First-principles data

HSE run on Ti3ZrRa4O12 (I4mm, #107) finished: net magnetization = 0.00 μB per atom
AMSET without the carriers' screening of phonons (r2SCAN's bands fitted to HSE06's, with spin-orbit coupling) run on GaMg2SbO6 (R3, #146) finished: POP share of the total electron scattering rate at 900 K (pure crystal) = 97 %, AMSET peak σS² along the most favourable axis divided by σS² along the least favourable axis at equal n-type doping and 900 K = 1.2, (S²σ)_max along the best-performing axis (n-type, T = 900 K, AMSET) = 2.6 μW/(cm K²), electron conductivity σn at 900 K (10¹⁹ electrons/cm³, AMSET) = 17 S/cm, μe (n = 10¹⁹ cm⁻³, 900 K, AMSET) = 11 cm2/V·s